Task: estimate the GGA-PBEsol result for Sn substituting for Si (next to 6 Ni and 2 Si) in PtNi3Si4 (P21/m) (1 in 16).
Answer: substitution energy 1.02 eV

Q: What does optB86b-vdW give for InIrO4 (P2/c)?
A: The calculated band gap is 0.00 eV.

Task: estimate the r2SCAN+D3(BJ) result for Ge incorporated on the Al sublattice in AlZn3 (I4/mmm) (1 in every 8 substituted).
Answer: substitution energy 0.49 eV

Q: What does HSE give for SnPt4Ge3Se4 (P1)?
A: The volume is 18.9 Å³ per atom.